Computed values

## ZrHf2CB2 in P3m1, trigonal
PET-OMat-S (machine-learned potential) results
ΔHf: -0.60 eV atom⁻¹

## ZnMgO2 in P-4m2, tetragonal
DFT (LDA) results
length of lattice vector a: 3.216 Å
c-axis lattice parameter: 4.428 Å
density: 4.411 g/cm3
average distance from each atom to its closest neighbor: 1.950 Å
average nearest-neighbor distance around Mg (CN = 4): 1.947 Å